Calculated properties

CdInGaSe2Te2 [C2], +2.4% strain applied along the [001] axis; DFT (PBEsol) (remark: doubtful); mean electronic relative permittivity: 8.969; long-wavelength refractive index (mean over directions): 2.995
LaYMo2N6 [Amm2], biaxially strained by -0.75% in the (010) plane; DFT (PBEsol) (remark: doubtful); mean electronic relative permittivity: 9.955; long-wavelength refractive index (mean over directions): 3.155
CsKLiInCl6 [P3m1]; DFT (PBEsol); mean electronic relative permittivity: 2.891; long-wavelength refractive index (mean over directions): 1.700; birefringence (extraordinary less ordinary index): 0.003
K2AgRhF6 [Fm-3m]; r2SCAN meta-GGA; mean electronic relative permittivity: 3.161; long-wavelength refractive index (mean over directions): 1.778; birefringence (extraordinary less ordinary index): 0.000